Within LDA, monoclinic (P21/c) HfO2 with C on 12.5% of the cation sites (stress-free, one quasi-random Hf28C4O64 cell) (remark: not checked against measurements) is found to have a mean optical permittivity of 4.65.
Within optB88-vdW//rev-vdW-DF2, the reaction Ti(N(CH3)2)2(Cp)* → Ti(N(CH3)2)2* + (Cp)* on Si-terminated C54-TiSi2(111) (remark: this method puts whole depositions too far uphill; the surface itself rearranges) is found to have a reaction energy (each species adsorbed separately) of 0.39 eV.
Within LAK ΔSCF on r²SCAN geometries, a Zn atom (with a share of the trapped electrons; neighbours O at 1.92 and 1.95 Å; nearest metal Ga at 2.45 Å; 1.55 Å from the defect) at an O vacancy (charge 0; the missing O was bonded to 1 In, 1 Ga and 1 Zn; nearest metals Zn at 1.5 Å, Ga at 1.7 Å, In at 2.1 Å, Ga at 2.9 Å and Zn at 3.5 Å) in amorphous In-Ga-Zn oxide (In:Ga:Zn = 2:1:1) (remark: not checked against measurements; a learned potential made the glass) is found to have a core-level Zn 2p binding-energy shift (relative to its element's mean in the defect-free film) of 0.48 eV.
electron-impact ion-pair formation from gas-phase Ta(NH2)5 yielding Ta(NH2)4⁺ and NH2⁻ was studied in ωB97M-V//ωB97X-D3(BJ) (remark: not checked against measurements), where its thermochemical threshold energy at 0 K equals 7.90 eV.